When Ag₃AsSe₃ (No. 161) (biaxially strained by +2.25% in the (0001) plane) is calculated with GGA-PBEsol (remark: doubtful: the gap is so narrow that the bands may be inverted), the hole effective mass (harmonic mean over directions) is 0.367 m_0.
We ran DFT-LDA on InGa₂AlO₆ (No. 146) (remark: doubtful) and found that its hole effective mass (harmonic mean over directions) is 1.473 m_0.
When KLaZr₂O₆ (No. 25) is calculated with DFT-LDA (remark: doubtful), the hole effective mass (harmonic mean over directions) is 1.999 m_0.
We ran GGA-PBEsol on SnGeSeTe (R3m) (remark: doubtful) and found that its hole effective mass (harmonic mean over directions) is 0.187 m_0.